Computed values

r2SCAN+rVV10 gives a Pca2_1 ZrO2 (001) slab in vacuum (12 cation layers) (polarization along the c axis, (1×2) surface cell, 1 O²⁻ added to the positive side and 1 removed from the negative side per 53 Å²) (remark: not checked against measurements) an interlayer spacing between cation layers 7 and 8 (numbered from the positively polarized surface) of 2.541 angstrom, an interlayer spacing between cation layers 8 and 9 (numbered from the positively polarized surface) of 2.541 angstrom, an interlayer spacing between cation layers 9 and 10 (numbered from the positively polarized surface) of 2.541 angstrom, an interlayer spacing between cation layers 10 and 11 (numbered from the positively polarized surface) of 2.558 angstrom and an interlayer spacing between cation layers 11 and 12 (numbered from the positively polarized surface) of 2.571 angstrom.
B3LYP-D4/C-PCM gives the second transition state in the aqueous cleavage of the Ge-Ge bond of Ge(GeH3)F2-GeH3 (a cluster model of germanium) by F⁻ (3 further explicit waters, etchant at 1 mol/L, associative path; at this point: Ge-O forms) a Ge–Ge distance to the leaving group of 2.480 angstrom, an imaginary-mode frequency ν_i (magnitude) of 50 cm⁻¹, a length of the partially formed Ge-O bond of 2.848 angstrom and an angle between the forming bond and the leaving-group bond of 76 deg.
RPBE//rev-vdW-DF2 predicts that the elementary step SiCl3CH3* → CH3* + SiCl3* on the Ru/Si-terminated (110) surface of RuSi in the CsCl structure type (remark: DFT didn't follow the whole path; an earlier saddle may be higher; further bonds break past the saddle) has a transition-state energy referenced to the vapour-phase reactant of 1.77 eV.
harmonic transition-state theory on r2SCAN+rVV10//rev-vdW-DF2 predicts that the reaction Ni(dmap)* → Ni(CH3N(CH3)CH2C(CH3)O)* + H* on Ni/Si-terminated NiSi(111) (dmap: 1-dimethylamino-2-propoxide) (remark: the same calculation in rev-vdW-DF2 missed its lab check on barriers; the barrier may be too low, as DFT didn't follow the whole path) has a base-10 logarithm of the forward reaction rate constant in s⁻¹ at 200 °C of -5.8, a base-10 logarithm of the forward reaction rate constant in s⁻¹ at 300 °C of -2.4, a base-10 logarithm of the forward reaction rate constant in s⁻¹ at 400 °C of -0.1 and a log10 of the reverse reaction rate per site in s⁻¹ at unit coverages and 300 °C of -0.2.
RPBE//rev-vdW-DF2 predicts that Cl atom transfer from adsorbed SiClI to the Si-terminated CoSi2(111) surface, leaving SiI* has a forward activation barrier from the adsorbed reactant of 0.69 eV.
scalar-relativistic CCSD(T) predicts that an isolated pair of neutral H and Nb atoms (lowest electronic state found, relative to the separate atoms) (remark: not checked against measurements) has an energy relative to the separated atoms at R = 0.05 Å of 7833.0 eV, an energy relative to the separated atoms at R = 0.07 Å of 4904.7 eV, an energy relative to the separated atoms at R = 0.1 Å of 2874.3 eV, an energy relative to the separated atoms at R = 0.125 Å of 1996.7 eV, an energy relative to the separated atoms at R = 0.15 Å of 1449.5 eV and an energy relative to the separated atoms at R = 0.2 Å of 841.9 eV.
a collision-limit estimate on ωB97M(2)//PBE0-D3(BJ) gives the gas-phase reaction [Ga(NCO)3]2 → 2 Ga(NCO)3 (remark: not checked against measurements) an upper-bound log10 k(p→∞) at 200 °C, with k in s⁻¹ of 1.2, an upper-bound log10 k(p→∞) at 300 °C, with k in s⁻¹ of 4.3 and an upper-bound log10 k(p→∞) at 400 °C, with k in s⁻¹ of 6.4.
transition-state theory on optB88-vdW//r2SCAN+rVV10 gives (dimethylamino)trimethylsilane adsorbed on amorphous HfO2 with 6.7×10¹⁴ OH/cm² (1.19 nm² surface unit cell) (remark: not checked against measurements; one patch of a glass that a learned potential made) an activation energy for molecular desorption from the Arrhenius equation at 250 °C of 1.05 eV, a log10 of the first-order rate constant for molecular desorption in s⁻¹ at 150 °C of 6.9, a log10 of the first-order rate constant for molecular desorption in s⁻¹ at 250 °C of 9.3, a log10 of the first-order rate constant for molecular desorption in s⁻¹ at 350 °C of 10.9 and a log10 of the first-order rate constant for molecular desorption in s⁻¹ at 450 °C of 12.0.
LAK ΔSCF on r2SCAN geometries gives a Hf atom (bonded to 5 O at 1.90 to 2.31 Å; 2.3 Å from the defect's centre; 3.0 Å into the monoclinic HfO2(010) from the electrode's outer plane) at an O vacancy (2.0 Å into the monoclinic HfO2(010) from the electrode's outer plane) in a stack of monoclinic HfO2(010) between TiN(001) electrodes with 3.7 more O per nm² (remark: atoms' shifts narrowly missed their lab check; one small model of the interface; a lower structure may be missing; a final state screened by an electron from the metal, up to 1 eV under the poorly screened one; the frozen core made Hf's shifts 21% too large in test molecules) a defect-induced shift in the Hf 4f binding energy of the same atom of -0.11 eV.
HSE06 predicts that W on In's site in InGaZnO4 in P2/m (with its cations ordered, in its lowest form at each charge) (remark: the supercell may bias an open shell's anisotropy; not checked against measurements) has a (+2/+1) charge transition level above the VBM at -1.5% hydrostatic volume change of 2.582 eV, a (+2/+1) charge transition level above the VBM at +1.5% hydrostatic volume change of 2.695 eV, an ε(+2/+1) − E_VBM at -2% biaxial (001) strain of 2.824 eV, an ε(+2/+1) − E_VBM at +2% biaxial (001) strain of 2.447 eV, a (+2/+1) charge transition level above the VBM at -1% strain under uniaxial stress along [100] of 2.672 eV and a (+2/+1) charge transition level above the VBM at +1% strain under uniaxial stress along [100] of 2.605 eV.
PBEsol + Landauer transport predicts that Cu at the Σ11 (113)[1-10] STGB in fcc Rh (taking the place of rhodium atoms, 8.35 solute atoms per square nanometre) (remark: the same calculation in r2SCAN missed its lab check on pure metals' clean boundaries; may not be converged) has an excess specific resistance relative to the clean boundary of 0.192 fΩ m², an ASR (area-specific resistance) of 0.393 fΩ m², a mean electron reflectance of 48.0 % and a Landauer–Büttiker conductance per unit area of 1.220 ×10¹⁵ S/m².
rev-vdW-DF2 on r2SCAN+rVV10 geometries gives one Au atom on free-standing monolayer 1H-MoTe2 with one Mo vacancy (remark: the same calculation in r2SCAN+rVV10 missed its lab check) a maximum binding energy over all sites, relative to the free atom (positive = bound) of 3.77 eV, a transition-state energy for penetration relative to the free atom of -1.74 eV, a ΔE_min (ref. adatom on pristine sheet) of -2.51 eV and an E_TS for penetration vs. adatom on the pristine sheet of -0.48 eV.